P substituting for Te in Sc6RuTe2 [P31m] (1 in 6) was studied in r²SCAN, where its substitutional energy equals -0.44 eV.
Within PBEsol, Br(F) (site 1 of 6) in orthorhombic MgScAg2F7 [Imm2] (1/28 substitution) is found to have a substitutional energy of 2.19 eV.
Within LDA, N(P) (site 3 of 3) in orthorhombic In5GaP3As3 [Pmm2] (1/6 substitution) (remark: doubtful: it includes the strain energy of another functional's geometry) is found to have a substitutional energy of 0.77 eV.
Within r2SCAN-L, Mg(Y) in cubic YB6 [Pm-3m] (1/8 substitution) (remark: doubtful: it includes the strain energy of another functional's geometry) is found to have a substitutional energy of 2.74 eV.
Al substituting for Zn (next to 4 Hf, 4 Y and 3 Zn) in Y2Hf3Zn2 [R3m] (1 in 8) was studied in PET-OMAD-S (machine-learned potential), where its substitutional energy equals -0.14 eV.
Al(In) in D022 Pd3In (1/8 substitution) was studied in PBEsol, where its substitutional energy equals -0.57 eV.
P(S) (site 1 of 2) in monoclinic Ba2CaB2S6 [C2/m] (1/18 substitution) was studied in r²SCAN, where its substitutional energy equals 2.56 eV.
Mo substituting for V in V3S4 [P63/m] (1 in 12) was studied in HSE06, where its substitutional energy equals 0.65 eV.
H(O) in monoclinic AgNCO [P21/m] (1/8 substitution) was studied in LDA (remark: doubtful: it includes the strain energy of another functional's geometry), where its substitutional energy equals 1.43 eV.
Within PET-OMAD-S (machine-learned potential), Ti(Al) in rhombohedral InAlO2 [R-3m] (1/7 substitution) is found to have a substitutional energy of -0.44 eV.
Within MACE-MPA-0 (machine-learned potential), N(O) (next to 1 Bi) in orthorhombic KBa2BiO5 [Immm] (1/20 substitution) is found to have a substitutional energy of 4.74 eV.
Mo(Nb) in a sheet of PdNb2Te6 (1/6 substitution) was studied in r²SCAN, where its substitutional energy equals 1.22 eV.
Rh(Ge) in stannite-type Cu2ZnGeTe4 (1/5 substitution) was studied in r2SCAN+D3(BJ)-ATM (remark: doubtful), where its substitutional energy equals 0.63 eV.
Within r2SCAN+rVV10, Mg substituting for Bi (site 1 of 2) in MnBi2GeS6 [R3] (1 in 6) (remark: not the ground state; doubtful: it includes the strain energy of another functional's geometry) is found to have a substitutional energy of -2.01 eV.
H(O) (2-fold site) in monoclinic InSeO3F [P21/m] (1/12 substitution) was studied in PBEsol, where its substitutional energy equals 3.58 eV.
Pb(Ga) (site 1 of 2) in orthorhombic Zn3Ga2Ge3N8 [Cmm2] (1/4 substitution) was studied in SG4 (remark: doubtful: it includes the strain energy of another functional's geometry), where its substitutional energy equals 3.52 eV.